Simulation summary

| Crystal | Case | Theory | Remark | ⁶⁷Zn quadrupolar coupling constant C_Q [MHz] |
|---|---|---|---|---|
| amorphous InGaZnO4 with a low mass density of 5.24 g cm⁻³ | Zn atom (bonded to 4 O at 1.89 to 2.01 Å), defect-free, quenched sample 8 | HSE06 on r2SCAN geometries | such values missed their lab check; a learned potential made the glass | 22.6 |